DFT results

Crystal & Space group & Case & Method & Result \\
\hline
yavapaiite-type BaSnP$_2$O$_8$ & - & -3% uniaxial strain along [010] & PBE & energy relative to the unstrained cell 6.246 meV/atom; uniaxial stress, positive in tension -4.423 GPa \\
Ti3Nb3Al2C4 & P-3m1 & +2% biaxial strain in the (0001) plane, other dimensions held & PBE & computed band gap 0.00 eV \\